First-principles data

formula	system	theory	remark	IR intensity per cell from the dynamic dipole normal to the surface [km/mol]
α-cristobalite SiO2(101) with 4.9 single silanols per nm²	band of the O-H stretch of hydrogen-bonded OH bonded to Si (the 2nd highest in wavenumber of 3 such; one mode per cell) at the reacting site after the step O-SiMe3* + Sn(NMe2)4 → O-Sn(NMe2)3* + SiMe3(NMe2) (earlier: SiMe3(NMe2) binds at O-H and loses NMe2 as HNMe2), 1.6 nm² cell	PBEsol	not checked against measurements; the product may have lower forms	560
hydroxyl-terminated α-Al2O3(0001) (15.3 μ-OH/nm²)	band of the antisymmetric deformation of CH3 bonded to Si (6 modes per cell) at the reacting site before the step O-SiMe3* + AlMe3 → O-AlMe2* + SiMe4 (earlier: SiMe3(NMe2) binds at O-H and loses NMe2 as HNMe2), cell area 1.4 nm²	rev-vdW-DF2	not checked against measurements	9.0
bare Rh(111)	band of the skeletal bend at CH bonded to two C and Ru (mixed with the antisymmetric Ru-C stretch of CH bonded to two C and Ru; the lower in wavenumber of 2 such; 2 modes per cell) at the reacting site after the step RuCp2 → Ru(C5H5)* + C5H5*, 1.0 nm² cell	PBEsol	not checked against measurements; the product may have lower forms	0.0
clean Mo(110) surface	band of the antisymmetric C-H stretch of CH3 bonded to three Mo (the lower in wavenumber of 2 such; one mode per cell) at the reacting site after the step NMe2* → NMe* + CH3* (earlier: NMe2 is adsorbed alone), cell area 1.1 nm²	PBEsol	not checked against measurements; the product may have lower forms	0.0
Si(100)-(2×1), with one H on each dimer atom	band of the bend of CH bonded to two C and Hf (the 6th highest in wavenumber of 6 such; 2 modes per cell) at the reacting site after the step Si-H* + Hf(MeCp)2Me(OMe) → Si-Hf(MeCp)2(OMe)* + CH4, 1.2 nm² cell	r2SCAN+rVV10	not checked against measurements; the product may have lower forms	8.5
Ge(100)-(2×1), with one H on each dimer atom	band of the symmetric C-H stretch of CH3 bonded to N (mixed with the C-H stretch of CH2 bonded to C and N; the higher in wavenumber of 2 such; one mode per cell) at the reacting site after the step Ge-H* + Hf(NEtMe)4 → Ge-Hf(NEtMe)3* + HNEtMe, 1.3 nm² cell	r2SCAN+rVV10	not checked against measurements; the product may have lower forms	0.1
(0001) face of beta-Si3N4 carrying 6.0 NH2 sites and 6.0 NH sites per nm²	band of the N-H stretch of hydrogen-bonded NH bonded to two Si (the lower in wavenumber of 2 such; one mode per cell) at the reacting site after the step N-H* + SiHCl3 → N-SiHCl2* + HCl, cell area 1.5 nm²	rev-vdW-DF2	not checked against measurements; the product may have lower forms	77
amorphous InGaZnO4 with 6.9 OH per nm²	band of the O-H stretch of hydrogen-bonded OH bonded to Ga and In (one mode per cell) at the reacting site after the step O-ZrCl3* + H2O → O-ZrCl2(OH)* + HCl (earlier: ZrCl4 binds at O-H and loses Cl as HCl), 1.2 nm² cell	PBEsol	not checked against measurements; one small patch, and a learned potential made the glass; other bonds also changed, which the equation doesn't show; the product may have lower forms	18
clean Ru(0001) surface	band of the twist of NH2 bonded to two Ru (one mode per cell) at the reacting site before the step NH2* → NH* + H* (earlier: NH2 is adsorbed alone), cell area 1.0 nm²	PBEsol	not checked against measurements	0.0
OH-covered monoclinic HfO2(-111) (2.3 terminal OH nm⁻², 2.3 bridging OH nm⁻²)	band of the Hf-O stretch of OH bonded to Ga and Hf (mixed with the Ga-O stretch of OH bonded to Ga and Hf; one mode per cell) at the reacting site after the step O-H* + GaEt3 → O-GaEt2* + C2H6, cell area 1.3 nm²	r2SCAN+rVV10	not checked against measurements; the product may have lower forms; less sure, as it couples to atoms that were held	6.8
AlN(10-10), with one NH2 on each top Al and one H on each top N	band of the rock of NH2 bonded to Al (6 modes per cell) at the reacting site before the step N-H* + HfCl4 → N-HfCl3* + HCl, 0.9 nm² cell	HSE06-D3(BJ)	not checked against measurements; this method's intensities are noisy here, and weak ones by twofold or more	35
hydroxylated m-ZrO2(001) (7.5 μ-OH per nm²)	band of the bend of OH bonded to two Zr (mixed with the antisymmetric Zr-O stretch of OH bonded to two Zr; symmetric Zr-O stretch of OH bonded to two Zr; the 4th highest in wavenumber of 4 such; 5 modes per cell), cell area 1.1 nm²	PBEsol	not checked against measurements; less sure, as it couples to atoms that were held	0.5